DFT results

Formula  System  Method  Remark  top harmonic frequency among the H vibrations [1/cm]  H Bader charge [e]
interstitial H in amorphous InGaZnO4 of low density (5.24 g/cm³)  charge -1, with H bonded to Zn at 1.68 Å, Zn at 1.75 Å, and 2.50 Å from the nearest O  r²SCAN  a learned potential made the glass; this method's wavenumbers just missed their lab check  1406  -0.41